When a (010)-oriented surface of VCu₂RbS₄ (space group No. 40) is calculated with DFT-r2SCAN, the surface formation energy is 0.1 J/m^2.

When a (101̄0)-oriented surface of CoZr₃ (space group No. 164) is calculated with DFT-r2SCAN, the surface formation energy is 1.5 J/m^2.

We ran DFT-r2SCAN on a (112̄1)-oriented surface of Cu₅Ca (space group No. 191) and found that its surface formation energy is 1.3 J/m^2.

When a (001)-oriented surface of Y₂CaO₂ (space group No. 139) is calculated with r²SCAN+rVV10, the surface formation energy is 0.8 J/m^2.